DFT results

intermetallic Sc4AgIn3 (space group P4/mmm) | r²SCAN | plasma frequency 3.27 eV | rms Fermi velocity 3.80 ×10⁵ m/s | resistivity times mean free path 19.4 ×10⁻¹⁶ Ω m² | lowest plasma frequency 3.17 eV | highest plasma frequency 3.32 eV | resistivity times mean free path along best axis 18.3 ×10⁻¹⁶ Ω m²
Mg2Cu9In (space group R-3m) | r²SCAN | plasma frequency 6.80 eV | rms Fermi velocity 8.41 ×10⁵ m/s | resistivity times mean free path 9.53 ×10⁻¹⁶ Ω m² | lowest plasma frequency 6.66 eV | highest plasma frequency 7.07 eV | resistivity times mean free path along best axis 9.24 ×10⁻¹⁶ Ω m²
Sc2ZrNiCu2Ga3 (space group Amm2) | r²SCAN | plasma frequency 3.30 eV | rms Fermi velocity 3.84 ×10⁵ m/s | resistivity times mean free path 18.0 ×10⁻¹⁶ Ω m² | lowest plasma frequency 1.83 eV | highest plasma frequency 4.95 eV | resistivity times mean free path along best axis 8.17 ×10⁻¹⁶ Ω m²
intermetallic Sc2CoNiGa10 (space group P4/mmm) | r²SCAN | plasma frequency 4.78 eV | rms Fermi velocity 7.45 ×10⁵ m/s | resistivity times mean free path 17.2 ×10⁻¹⁶ Ω m² | lowest plasma frequency 2.93 eV | highest plasma frequency 5.47 eV | resistivity times mean free path along best axis 13.4 ×10⁻¹⁶ Ω m²
intermetallic Y17Al12 (space group I-43m) | r²SCAN | plasma frequency 1.16 eV | rms Fermi velocity 1.54 ×10⁵ m/s | resistivity times mean free path 63.4 ×10⁻¹⁶ Ω m²
Sc2ZrNiAg2Al3 (space group Amm2) | r²SCAN | plasma frequency 3.37 eV | rms Fermi velocity 3.62 ×10⁵ m/s | resistivity times mean free path 16.4 ×10⁻¹⁶ Ω m² | lowest plasma frequency 2.73 eV | highest plasma frequency 4.16 eV | resistivity times mean free path along best axis 10.0 ×10⁻¹⁶ Ω m²
Ni3P2 (nickel phosphide) (space group C2/m) | r²SCAN | plasma frequency 4.56 eV | rms Fermi velocity 4.61 ×10⁵ m/s | resistivity times mean free path 11.7 ×10⁻¹⁶ Ω m² | lowest plasma frequency 3.81 eV | highest plasma frequency 4.99 eV | resistivity times mean free path along best axis 10.1 ×10⁻¹⁶ Ω m²
ordered Ta0.5Nb0.5Au (space group Cmm2) | r²SCAN | plasma frequency 5.96 eV | rms Fermi velocity 6.02 ×10⁵ m/s | resistivity times mean free path 9.07 ×10⁻¹⁶ Ω m² | lowest plasma frequency 4.90 eV | highest plasma frequency 6.65 eV | resistivity times mean free path along best axis 6.71 ×10⁻¹⁶ Ω m²